{"compound": "Ho2GeO5", "space_group": "P21/c", "method": "DFT (r2SCAN)", "formation enthalpy [eV atom⁻¹]": -3.22}
{"compound": "ordered Nd2Te0.5Se2.5", "space_group": "P21/m", "method": "r2SCAN+rVV10", "formation enthalpy [eV atom⁻¹]": -2.14}